[LDA] silicon-doped ZrO2 in the polar Pca2_1 phase, Si on 6.25% of cation sites, mechanically free, single Zr30Si2O64 SQS, monodomain, long axis as 1, polarization as 3, sign of P taken from the fluorite reference (remark: not checked against measurements): d33,f piezo coefficient of a clamped thin film (c-axis direction) = -4.39 pm/V
[HSE06] interface-adjacent H interstitial in the Al2O3/Al0.25Ga0.75N(0001) heterostructure, 4.6 Å into the Al0.25Ga0.75N from interface 1, the Ga face, (0001), of Al0.25Ga0.75N against Al2O3, bonded to 1 N at charge +1, bonded to 1 Al + 2 Ga at charge -1 (remark: one site in one model; its depth differs with its charge): total spin moment in charge state -1 = 0.00 μB, nearest-neighbour distance of the H atom (H–Al), q = -1 = 1.771 angstrom, intrinsic atomic orbital (IAO) partial charge of H in charge state -1 = -0.27 e